Simulation summary

1. SnHgS2 (R-3m): DFT (PBEsol) polycrystalline shear modulus in the Voigt-Reuss-Hill approximation 13.61 GPa, aggregate Young's modulus Y (VRH) 34.58 GPa, elastic tensor component C11 86.07 GPa, elastic tensor component C12 26.65 GPa, elastic tensor component C13 9.99 GPa, elastic tensor component C33 20.32 GPa
2. V3B4 (Immm), (010) surface, thickness t = 6.0 Å: MACE-MPA-0 (machine-learned potential) surface energy σ 3.9 J/m2
3. Ga7PAs2Sb4 (Cm), As-site S (site 2 of 2), site fraction 1/6: PET-MAD-S 1.6 (machine-learned potential) substitution energy E_sub 0.2 eV
4. Rb2FrBr3 (P-3m1): PET-MAD-S 1.6 (machine-learned potential) elastic tensor component C44 8.15 GPa, Poisson's ratio from the Hill-averaged bulk and shear moduli 0.303, longitudinal sound velocity v_l (polycrystalline) 2.111 km/s, S-wave velocity of the polycrystalline material 1.121 km/s, Debye temperature from elastic constants 104.8 K
5. Cu3Ag4 (C2/m), (001) surface, thickness t = 22.6 Å: DFT (PBEsol) surface energy σ 1.2 J/m2
6. LaCaAsSe (R3m), (11-20) surface, thickness t = 12.8 Å: HSE06 hybrid DFT calculated E_g 1.3 eV
7. MoN (Cmcm): DFT (PBEsol) electronic density of states near the Fermi level (within about 0.4 eV) 0.396 states/eV per atom
8. In5Cu (I4/mcm): GAM calculated E_g 0.0 eV